Crystal  Space group  System  Method  Remark  Result
rhombohedral BaHf(BO3)2  R-3c  substitutional K impurity at the Ba site, at the chemical potential limit most favorable to the defect  r²SCAN with HSE06 band edges  further charges may be stable  formation energy with Fermi level in mid gap -0.66 eV
SC16 GaAs  Pa-3  holes  HSE06+SOC  -  Seebeck coefficient at 900 K (doping 1e+18 per cm³) -61 μV/K; Seebeck coefficient at 900 K (doping 1e+19 per cm³) 28 μV/K; Seebeck coefficient at 900 K (doping 1e+20 per cm³) 190 μV/K; Seebeck coefficient at 900 K (doping 1e+21 per cm³) 83 μV/K
tetragonal GdLuHg2  P4/mmm  -  DFT (r2SCAN)  -  field gradient Vzz (Gd) -2.12 ×10²¹ V/m²; quadrupole coupling size (Gd) 65.0 MHz; highest NQR line (Gd) 32.5 MHz
MgMoN2  P63/mmc  -  HSE06+SOC  -  undoped Seebeck coefficient with scattering by density of states (600 K) 891 μV/K
MgFe2Rh4Al  P4/mmm  -  r²SCAN+SOC  -  orbital moments (spins along c, Rh) 0.035 μB; orbital moments (spins along a, Rh) 0.035 μB
ScNi on top of AlGaN2(000-1)  -  -  r²SCAN with HSE06 band edges  this method failed its lab check  electron barrier 0.93 eV
orthorhombic FeOF (iron oxyfluoride)  Pmmn  -  r²SCAN+SOC  -  orbital moments (spins along a, Fe) 0.017 μB; orbital moments (spins along [0 0.70 1], Fe) 0.016 μB
monoclinic Y4Sc3Rh2  C2/m  -  DFT (r2SCAN)  -  field gradient Vzz (Rh) 6.06 ×10²¹ V/m²; field gradient's asymmetry (Rh) 0.13
monoclinic Y(CH3ON)2(HCO2)3  C2  -  DFT (r2SCAN)  -  rms displacement at 298 K (N, a) 0.214 Å; rms displacement at 298 K (N, b) 0.139 Å; rms displacement at 298 K (N, c) 0.178 Å; rms displacement at 298 K (H, a) 0.286 Å; rms displacement at 298 K (H, b) 0.244 Å; rms displacement at 298 K (H, c) 0.252 Å
amorphous Al66Hf25La9 oxide  -  -  r²SCAN+U with HSE06's shift  a learned potential made the glass  calculated Tauc gap 5.860 eV; refractive index at 633 nm 1.831
Ni6IrPt  P4/mmm  193Ir Mössbauer spectrum  DFT (r2SCAN)  -  quadrupole splitting (Ir) -0.21 mm/s; field gradient Vzz (Ir) -1.36 ×10²¹ V/m²; field gradient's asymmetry (Ir) 0.00
Ba2Si  Pnma  holes  r²SCAN+SOC  The undoped crystal's own electrons and holes change the coefficient by 10 μV/K or more up to 10¹⁸ per cm³ at 300 K, up to 10¹⁹ at 600 K and up to 10²⁰ at 900 K, and the second set's often at heavier doping and lower temperature too. Those values, of which some even have their sign reversed, hang on the gap, and on giving electrons and holes the same relaxation time. r2SCAN usually makes a gap too narrow. HSE06 gives these bands a gap of 0.32 eV  Seebeck coefficient at 600 K (doping 1e+18 per cm³) 6 μV/K